DFT results

Sc5IrNi4 (P4/mmm), (110) surface, 4.4 Å film
functional: vdW-DF2
E_vac − EF: 3.6 eV

Ta₃GeSi₅, (001) film, about 13 Å thick ({0001} on the underlying hexagonal axes)
functional: r²SCAN+rVV10
E_vac − EF: 4.3 eV

VNi3, (10-10) film, about 8 Å thick
functional: HSE
E_vac − EF: 4.8 eV

SrNiSi₃ (No. 107), (100) slab, 10.4 Å film
functional: GGA-PBEsol
E_vac − EF: 3.8 eV

LaCuNiGe₂ (No. 129), (100) slab, 6.3 Å film
functional: vdW-DF2
E_vac − EF: 4.1 eV

Rh₂CuAl₃ (No. 123), (101) slab, 11.2 Å film
functional: vdW-DF-cx
E_vac − EF: 4.0 eV

Hf₅In₃ (No. 123), (110) slab, 8.7 Å film
functional: BLYP
E_vac − EF: 3.2 eV

WRh, (110) film, about 8 Å thick ({100} on the underlying cubic axes), with Ni for the outermost Rh
functional: GGA-PBEsol
E_vac − EF: 4.4 eV

Mg₄Sc₃Ag (No. 123), (110) slab, 9.8 Å film
functional: HISS
E_vac − EF: 3.8 eV

Fe5Pt5Pd2, (100) film, about 12 Å thick (on the ordered crystal's own axes)
functional: HSE
E_vac − EF: 4.5 eV

Pt₂NiAl₄ (No. 166), (101̄0) slab, 3.6 Å film
functional: vdW-DF3-opt2
E_vac − EF: 4.3 eV

ordered Sn₀.₅Ge₀.₅Se, neutral Sn vacancy defect (site 2 of 2) in a sheet, 32-atom cell
functional: vdW-DF-cx
remark: doubtful
E_vac − EF: 4.8 eV